When Mo3NH3 (space group P-3m1) is calculated with DFT-r2SCAN, the modulus of elasticity in shear is 74 GPa and the tensile modulus is 202 GPa. When Hf<sub>3</sub>GeO<sub>8</sub> (space group I-42m, No. 121) is calculated with DFT-r2SCAN, the modulus of elasticity in shear is 54 GPa and the tensile modulus is 149 GPa. We ran DFT-r2SCAN on Ag2O3 (space group Fdd2) and found that its modulus of elasticity in shear is 39 GPa and its tensile modulus is 102 GPa. When Bi<sub>2</sub>Se<sub>3</sub> (bismuth selenide) (space group P2<sub>1</sub>/m, No. 11) is calculated with r2SCAN+rVV10, the modulus of elasticity in shear is 12 GPa and the tensile modulus is 31 GPa. Experiment gives Bi2Se3 (R-3m) a Young's modulus of 58.6 GPa (thin film on sapphire, approximate value). When PtGaSi (space group F-43m) is calculated with DFT-r2SCAN, the modulus of elasticity in shear is 20 GPa and the tensile modulus is 57 GPa. We ran DFT-r2SCAN on YNi<sub>4</sub>Ge (space group Cmmm, No. 65) and found that its modulus of elasticity in shear is 73 GPa and its tensile modulus is 190 GPa. When Li2BeGeTe4 (space group I-4) is calculated with r2SCAN+rVV10, the modulus of elasticity in shear is 15 GPa and the tensile modulus is 39 GPa. We ran DFT-r2SCAN on Cr<sub>4</sub>ZrN<sub>5</sub> (space group P6<sub>3</sub>/mmc, No. 194) and found that its modulus of elasticity in shear is 185 GPa and its tensile modulus is 451 GPa. We ran DFT-r2SCAN on NaMn<sub>3</sub>Ti<sub>2</sub>Ta<sub>2</sub>O<sub>12</sub> (space group P-1, No. 2) and found that its modulus of elasticity in shear is 97 GPa and its tensile modulus is 250 GPa. We ran DFT-r2SCAN on W<sub>3</sub>Te<sub>2</sub>Se<sub>4</sub> (space group Cm, No. 8) and found that its modulus of elasticity in shear is 22 GPa and its tensile modulus is 53 GPa. When SnGeTe2 (space group Pm) is calculated with r2SCAN+rVV10, the modulus of elasticity in shear is 23 GPa and the tensile modulus is 57 GPa. We ran DFT-r2SCAN on Zr3O3N2 (space group C2) and found that its modulus of elasticity in shear is 63 GPa and its tensile modulus is 167 GPa. We ran DFT-r2SCAN on ordered CdSe<sub>0.75</sub>S<sub>0.25</sub> (space group Pmn2<sub>1</sub>, No. 31) and found that its modulus of elasticity in shear is 15 GPa and its tensile modulus is 42 GPa. We ran DFT-r2SCAN on W<sub>2</sub>NiPt<sub>3</sub> (space group Pma2, No. 28) and found that its modulus of elasticity in shear is 101 GPa and its tensile modulus is 272 GPa. We ran DFT-r2SCAN on SiC (silicon carbide) (space group P3m1, No. 156) and found that its modulus of elasticity in shear is 191 GPa and its tensile modulus is 445 GPa. When SiC (phase not stated) is measured, the shear modulus is 187 GPa (ceramic) and the Young's modulus is 430 GPa (fibre). When Bi<sub>4</sub>W<sub>2</sub>TeO<sub>15</sub> (space group C2/c, No. 15) is calculated with r2SCAN+U, the modulus of elasticity in shear is 48 GPa and the tensile modulus is 120 GPa.